Simulation summary

Q: What does HSE06 on r2SCAN geometries give for an O atom (bonded to 3 Ga; 3.39 Å from the defect) at an O vacancy holding one H (charge -1; as H on metal; the missing O was bonded to 2 Ga and 1 Zn; nearest metals Ga at 1.6 Å, Ga at 1.6 Å, Zn at 2.3 Å, Ga at 2.9 Å and Ga at 3.1 Å) in amorphous ternary oxide containing gallium and zinc in a mole ratio of 5 to 1 (remark: such values missed their lab check; a learned potential made the glass; metals trap two of the electrons)?
A: The C_Q (e²qQ/h) of ¹⁷O is 4.51 MHz.

Q: What does LAK on r2SCAN geometries give for an O atom (bonded to 3 In and 1 Ga at 1.99 to 2.28 Å) in amorphous mixed oxide of indium, gallium and zinc in the atomic proportions 3:2:1 (no defects, quench #8) (remark: such values missed their lab check; a learned potential made the glass; the sign means little, as η is near 1)?
A: The C_Q (e²qQ/h) of ¹⁷O is -3.03 MHz.